Calculated properties

We ran DFT (r2SCAN) on Tb₄Se₅ (I4/m, tetragonal) and found that its ΔE_f is -2.17 eV atom⁻¹. When olivine-type Lu₂ZnS₄ is calculated with DFT (r2SCAN), the incompressibility is 74 GPa.